{"formula": "Mo₄SSe₅Te₂", "sg": "P3m1, no. 156", "case": "V_Mo× defect (site 4 of 4), supercell size: 36 atoms, reference: pure elements", "xc": "MACE-MPA-0+D3(BJ) (machine-learned potential)", "ΔEf [eV]": 2.93}
{"formula": "SnAsTe3", "case": "Al substituting for As in a sheet, 1 in 7", "xc": "r²SCAN", "a [Å]": 4.130, "vertical distance between the top and bottom atoms [Å]": 7.200, "⟨d⟩ from the doped site to its 6 NNs [Å]": 2.832, "areal strain based on area per atom [%]": -0.079}
{"formula": "MgZr₃", "sg": "R3̄m, no. 166", "xc": "GGA-PBEsol", "K0 [GPa]": 77}
{"formula": "hematite (Fe₂O₃)", "xc": "r²SCAN", "ΔEf [eV per atom]": -1.53, "measured": "formation enthalpy -820 kJ/mol (heated to 1000 C)"}
{"formula": "Cd2Si2PAs3", "sg": "C2", "xc": "LDA", "me* [m_e]": 0.08}
{"formula": "Al₆N₄PSb", "sg": "Cm, no. 8", "case": "V_Al× defect (site 2 of 6), supercell size: 24 atoms", "xc": "GGA-PBEsol", "DOS near EF (about ±0.4 eV) [states/eV per atom]": 0.203}
{"formula": "CaPtIn₅", "sg": "P4/mmm, no. 123", "case": "Fe_Pt defect, 1 out of 4", "xc": "HSE", "substitution energy [eV]": 2.42}
{"formula": "ordered AlAs₀.₄Sb₀.₆", "sg": "R3m, no. 160", "xc": "HISS", "calculated electronic band gap [eV]": 1.62}
{"formula": "ZrPt5Zn4", "sg": "P4/mmm", "xc": "HSE", "calculated electronic band gap [eV]": 0.00}
{"formula": "Ca₂Ta₂O₇", "sg": "Fd3̄m, no. 227", "case": "Se_O defect (next to 2 Ta), 1 out of 28", "xc": "HSE", "substitution energy [eV]": 5.97}
{"formula": "Sr₂IrGaO₆", "sg": "C2/m, no. 12", "case": "V_Sr× defect, supercell size: 30 atoms, reference: pure elements", "xc": "GGA-PBEsol", "remark": "doubtful: two programs disagree under PBEsol", "ΔEf [eV]": 6.78}
{"formula": "Ca₂MnBr₆", "case": "V_Ca× defect in a sheet, supercell size: 27 atoms", "xc": "r²SCAN+rVV10", "IP [eV]": 7.06}
{"formula": "Co₂Ni", "sg": "I4/mmm, no. 139", "xc": "LDA", "DOS near EF (about ±0.2 eV) [states/eV per atom]": 1.164, "Fermi velocity averaged over the Fermi surface [10⁵ m/s]": 2.974, "spin polarization around the Fermi energy [%]": -71.20, "largest local spin magnetic moment μ_spin [μB]": 1.565}
{"formula": "Mg2Au9Zn", "sg": "P4/mmm", "case": "neutral Au vacancy (site 1 of 4), 24-atom cell, from the pure elements", "xc": "GGA-PBEsol", "ΔEf [eV]": 0.50}
{"formula": "Sc₂Sn₃Bi", "sg": "I4₁/amd, no. 141", "case": "Ge_Sn defect (next to 2 Bi, 6 Sc and 4 Sn), 1 out of 12", "xc": "r²SCAN+rVV10+SOC", "DOS near EF (about ±0.4 eV) [states/eV per atom]": 0.419}
{"formula": "La₃AlGa₄SnO₁₄", "sg": "P3, no. 143", "xc": "GGA-PBEsol", "ΔEf [eV per atom]": -2.62}
{"formula": "Mg4STe3", "sg": "Pmm2", "case": "P substituting for S, 1 in 4", "xc": "GGA-PBEsol", "total spin moment ms of the cell [μB]": 1, "largest local spin magnetic moment μ_spin [μB]": 0.396}
{"formula": "MgAgBi", "case": "film with its surfaces parallel to the (110) planes, ≈12 Å thick, Ag → Hg substitution at the outermost Ag sites", "xc": "HSE", "DOS near EF (about ±0.2 eV) [states/eV per atom]": 0.388}
{"formula": "HgZn₂S₂Se(112̄0) surface", "sg": "R3m, no. 160", "case": "5.9 Å thick", "xc": "LDA", "IP [eV]": 6.06}
{"formula": "Y₄RuCu₃", "sg": "P4/mmm, no. 123", "xc": "HSE", "DOS near EF (about ±0.2 eV) [states/eV per atom]": 0.541}
{"formula": "W₂SnS₄Se₂", "case": "V_W× defect (next to 3 S and 3 Se) in a sheet, supercell size: 27 atoms", "xc": "GGA-PBEsol", "remark": "doubtful", "EA [eV]": 5.06}
{"formula": "Sr₂TaNO₃", "sg": "Cmcm, no. 63", "case": "P_N defect, x_P = 16.7%", "xc": "HSE", "a [Å]": 12.30, "b-axis lattice constant [Å]": 5.966, "lattice parameter c [Å]": 5.887, "⟨d⟩ from the doped site to its 2 NNs [Å]": 2.319, "change in average atomic volume [%]": 4.846}
{"formula": "Rb₂TiF₅(010) surface", "sg": "Immm, no. 71", "case": "6.3 Å thick", "xc": "HSEsol", "largest local spin magnetic moment μ_spin [μB]": 0.760}
{"formula": "Cu4GaGe", "sg": "C2/m", "case": "neutral Ga vacancy, 24-atom cell", "xc": "r²SCAN+D3(BJ)-ATM+SOC", "DOS near EF (about ±0.4 eV) [states/eV per atom]": 0.278}